Ce(SeO3)2 (P21/c)
functional: r²SCAN
elastic constant C44: 34.9 GPa
elastic constant C55: 21.0 GPa
elastic constant C66: 28.9 GPa
elastic constant C15: 8.2 GPa
elastic constant C25: 9.6 GPa
elastic constant C35: 3.8 GPa

ZnInCrSe4 (Imma)
functional: r²SCAN
electron occupation of the 3d subshell per zinc atom: 10
DOS-weighted average of E − E_VBM over occupied Zn 3d states: -6.75 eV
electron occupation of the 5s subshell per indium atom: 1.0
DOS-weighted average of E − E_VBM over occupied In 5s states: -6.03 eV
electron occupation of the 5p subshell per indium atom: 1.6
electron occupation of the 3d subshell per chromium atom: 4.7

Au₄Bi₂SbSn (I4/mmm, No. 139)
functional: r2SCAN+rVV10
shortest Au–Sn bond length: 2.85 Å
shortest Au–Bi bond length: 2.88 Å
shortest Au–Sb bond length: 2.88 Å

C₄Ca₂Co (Ibam, No. 72)
functional: r²SCAN
absolute value of the nuclear quadrupole coupling constant of cobalt: 36.6 MHz
max. NQR freq. (Co): 7.02 MHz